Calculated properties

- tetragonal WGeSi (100) in I4mm, No. 107, thickness t = 4.9 Å: DFT (PBEsol) work function 4.86 eV
- orthorhombic ordered W₀.₂₅Mo₀.₇₅ in Cmme, No. 67: EAM (force field) lowest optical phonon at the zone centre (negative if imaginary) 54.01 cm⁻¹
- monoclinic CuGaI₄ in C2/m, No. 12, two-dimensional structure, thickness 1 layer: PBE+D3(BJ) energy of formation -0.46 eV/atom
- tetragonal LaPd₂Ge₂ in I4/mmm, No. 139, Zr(La) defect, 1/5 substitution: rev-vdW-DF2 density of states within about 0.4 eV of the Fermi level 0.528 states/eV per atom
- Ga2TeSe in R3m, sheet, 2 layers: rVV10 (remark: doubtful) ionization energy 4.95 eV
- monoclinic Cd₂Hg₂MgZnTe₆ in C2, No. 5: GLLB-SC hole mass (harmonic mean over directions) 0.173 m_e
- tetragonal CuTlSe₂ (110) in I-42d, No. 122, thickness t = 4.1 Å: PBE+D3(BJ) electron affinity 4.56 eV
- cubic GdLi (110) in Pm-3m, No. 221, thickness t = 5.2 Å: DFT (PBE) net moment 3.79 μB/atom